RPBE//rev-vdW-DF2 gives the reaction HI* → H* + I* on Ru(0001) precovered with 1.9 (EtCp) per nm² (1.59 nm² cell) (remark: any barrier to entering the layer is left out) an energy of the transition state relative to the gas-phase reactant of 0.60 eV.